Compound, Case, Functional, ∠(F–W–O)_max [degrees]
gaseous WF5(OSiMe3)⁺, "doublet, cation of: pentafluoro(trimethylsiloxo)tungsten", ωB97X-D3(BJ), 176